Calculated properties

Ba₄GeSb (space group C2/c) by r2SCAN meta-GGA -> Ba 5d partial density of states at the Fermi level per eV per Ba atom 0.51, Ge 4s partial density of states at the Fermi level per eV per Ge atom 0.010, Ge 4p partial density of states at the Fermi level per eV per Ge atom 0.30, Sb 5s partial density of states at the Fermi level per eV per Sb atom 0.017, Sb 5p partial density of states at the Fermi level per eV per Sb atom 0.072
SnCs₂Br₂F₄ (space group I4/mmm) by HSE06 hybrid DFT -> computed band gap 4.8 eV
Ba2IrAuC (space group P4/mmm) by r2SCAN meta-GGA -> number of electrons in occupied 5p states per Ba atom 6.0, barium 5p band centre (filled states only, Fermi level at zero) -13.76 eV, number of electrons in occupied 5d states per Ir atom 8.0, iridium 5d band centre (filled states only, Fermi level at zero) -2.43 eV, number of electrons in occupied 5d states per Au atom 9.9, gold 5d band centre (filled states only, Fermi level at zero) -4.35 eV
NpAc₂Tl₂S₆ (space group C2/m) by r²SCAN+rVV10 shifted to the HSE06 gap -> computed absorption onset relative to the band gap 0.27 eV, E_onset (direct absorption, α = 10/μm) 3.47 eV, absorption coefficient at 589 nm from direct transitions 0.00 per μm, ideal solar cell efficiency for a 0.5 μm thick absorber with direct absorption only 9.3 %